At the PBEsol level, Si: silicon with 1 B added and 3 Si removed, in charge state −1, structure 98e11b shows a total energy change from the initial state of -0.93 eV.